Simulation summary

At the r2SCAN+rVV10 level, non-crystalline tin-gallium-tellurium (24 at.% Sn, 22 at.% Ga and 54 at.% Te) (remark: a learned potential made the glass; this method failed its lab check; its conductivities tend to be low) shows an Allen–Feldman (AF) thermal conductivity at T = 300 K of 0.161 W/m·K and a thermal diffusivity at 300 K of 0.132 mm²/s.